First-principles data

1. monoclinic HfO2 in P21/c, Sr on Hf's site next to interstitial Cu, charge +2, spin 1/2, about C1 symmetry, nucleus: Cu with 4 O at 1.81 to 1.83 Å and 2 Hf at 2.58 to 2.59 Å, part of the defect, 3.7 Å from the atom with the most spin: r2SCAN on HSE06 geometries spin-up minus spin-down electron count in the atom's Voronoi cell 0.000 electrons
2. 3C-silicon carbide in #216, B(C)–P(Si) center, 3C polytype, charge +1, spin 1/2, about Cs symmetry, nucleus: Si with 3 C at 1.89 Å and 1 B at 1.95 Å, 1.95 Å from the atom with the most spin: DD-PBE0 on HSE06 geometries (remark: probably depends on the cell's size) spin-up minus spin-down electron count in the atom's Voronoi cell 0.001 electrons